ωB97X-D3(BJ) predicts that the gas-phase reaction MoCl5 + Si(OOH)(OSiH3)3 → Mo(OOSi(OSiH3)3)Cl4 + HCl (second reactant: a molecular model of a hydroperoxide; surface modeled: silica) has a H-Cl distance (new bond in the second product) of 1.28 Å and a H-Cl Mayer bond order (new bond in the second product) of 0.99.
ωB97X-D3(BJ) gives the saddle point for the gas-phase TiCl<sub>4</sub> + H<sub>2</sub>O<sub>2</sub> → Ti(OOH)Cl<sub>3</sub> + HCl protonolysis reaction (reaction path with spin multiplicity 1) a H-Cl distance (forming bond) of 1.47 Å and a H-Cl Mayer bond order (forming bond) of 0.60.
ωB97X-D3(BJ) predicts that the reactant complex of the gas-phase reaction HfCp2Cl2 + C6H5OH → Hf(OC6H5)Cp2Cl + HCl (singlet; second reactant: a molecular model of a phenolic hydroxyl; surface modeled: an oxidised carbon mask, or a resist) has a H-Cl distance (bond that the reaction forms) of 2.40 Å and a H-Cl Mayer bond order (bond that the reaction forms) of 0.06.
ωB97X-D3(BJ) gives the transition state of the gas-phase reaction HfCp2Cl2 + Si(OH)(CH3)(OSiH3)2 → Hf(OSi(CH3)(OSiH3)2)Cp2Cl + HCl (singlet path; second reactant: a molecular model of a silanol beside a methyl; surface modeled: a low-k organosilicate) a H-Cl distance (forming bond) of 1.65 Å and a H-Cl Mayer bond order (forming bond) of 0.43.
ωB97X-D3(BJ) gives the transition state of the gas-phase protolysis SnCl4 + N2H4 → Sn(NH2NH)Cl3 + HCl (singlet path) a H-Cl distance (forming bond) of 1.42 Å and a H-Cl Mayer bond order (forming bond) of 0.72.
ωB97X-D3(BJ) gives the protonolysis reaction IrCl3(g) + CH3OH(g) → Ir(CH3O)Cl2(g) + HCl(g) a H-Cl distance (new bond in the second product) of 1.28 Å and a H-Cl Mayer bond order (new bond in the second product) of 0.99.
ωB97X-D3(BJ) gives the entrance-channel complex of the gas-phase Al(CH<sub>3</sub>)<sub>2</sub>Cl + HCOOH → Al(HCOO)(CH<sub>3</sub>)<sub>2</sub> + HCl protolysis (spin multiplicity 1) a H-Cl distance (bond that the reaction forms) of 1.98 Å and a H-Cl Mayer bond order (bond that the reaction forms) of 0.20.
ωB97X-D3(BJ) predicts that the gas-phase addition MoO2Cl2 + HCl → MoO(OH)Cl3 has a H-Cl distance (broken bond, in the product) of 3.17 Å, a H-Cl Mayer bond order (broken bond, in the product) of 0.00, a Mo-Cl distance (new bond in the product) of 2.29 Å, a Mo-Cl Mayer bond order (new bond in the product) of 1.02, a H-O distance (new bond in the product) of 0.97 Å and a H-O Mayer bond order (new bond in the product) of 0.93.
ωB97X-D3(BJ) predicts that the reactant complex of the gas-phase protolysis MoO2Cl2 + (CH3)3CNH2 → MoO2((CH3)3CNH)Cl + HCl (spin multiplicity 1) has a H-Cl distance (bond that the reaction forms) of 2.52 Å and a H-Cl Mayer bond order (bond that the reaction forms) of 0.00.
ωB97X-D3(BJ) predicts that the transition state for HCl + SiF(OSiH<sub>3</sub>)<sub>3</sub> → HF + SiCl(OSiH<sub>3</sub>)<sub>3</sub> in the gas phase (singlet path; second reactant: a molecular model of a fluoride; surface modeled: silica) has a H-Cl distance (breaking bond) of 1.72 Å, a H-Cl Mayer bond order (breaking bond) of 0.31, a Si-F distance (breaking bond) of 1.94 Å, a Si-F Mayer bond order (breaking bond) of 0.55, a H-F distance (forming bond) of 1.02 Å and a H-F Mayer bond order (forming bond) of 0.66.
ωB97X-D3(BJ) gives the transition state of the gas-phase protolysis SiCl(CH3)3 + HI → SiI(CH3)3 + HCl (singlet path) a H-Cl distance (forming bond) of 1.38 Å and a H-Cl Mayer bond order (forming bond) of 0.70.
ωB97X-D3(BJ) gives the saddle point for the gas-phase SiCl<sub>4</sub> + HCOOH → SiCl<sub>3</sub>OCHO + HCl protonolysis reaction (reaction path with spin multiplicity 1) a H-Cl distance (forming bond) of 1.62 Å and a H-Cl Mayer bond order (forming bond) of 0.45.
ωB97X-D3(BJ) gives the gas-phase addition of HCl to OsO<sub>4</sub> to form OsO<sub>3</sub>(OH)Cl a H-Cl distance (broken bond, in the product) of 2.21 Å, a H-Cl Mayer bond order (broken bond, in the product) of 0.05, a Os-Cl distance (new bond in the product) of 2.41 Å, a Os-Cl Mayer bond order (new bond in the product) of 0.78, a H-O distance (new bond in the product) of 0.97 Å and a H-O Mayer bond order (new bond in the product) of 0.93.
ωB97X-D3(BJ) gives the entrance-channel complex of the gas-phase ZnCl<sub>2</sub> + H<sub>2</sub>O<sub>2</sub> → Zn(OOH)Cl + HCl protolysis (spin multiplicity 1) a H-Cl distance (bond that the reaction forms) of 2.28 Å and a H-Cl Mayer bond order (bond that the reaction forms) of 0.09.
ωB97X-D3(BJ) gives the precursor complex for gas-phase conversion of HCl and Si(NH<sub>2</sub>)<sub>4</sub> into NH<sub>3</sub> and SiCl(NH<sub>2</sub>)<sub>3</sub> (singlet; second reactant: a molecular model of an amino group; surface modeled: silicon nitride) a H-Cl distance (bond that the reaction breaks) of 1.37 Å, a H-Cl Mayer bond order (bond that the reaction breaks) of 0.80, a Si-N distance (bond that the reaction breaks) of 1.76 Å, a Si-N Mayer bond order (bond that the reaction breaks) of 1.01, a H-N distance (bond that the reaction forms) of 1.61 Å and a H-N Mayer bond order (bond that the reaction forms) of 0.17.
ωB97X-D3(BJ) gives the TS of the protolysis TaCl<sub>5</sub>(g) + CH<sub>3</sub>CH(CH<sub>3</sub>)OH(g) → Ta(CH<sub>3</sub>CH(CH<sub>3</sub>)O)Cl<sub>4</sub>(g) + HCl(g) (reaction path with spin multiplicity 1) a H-Cl distance (forming bond) of 1.43 Å and a H-Cl Mayer bond order (forming bond) of 0.67.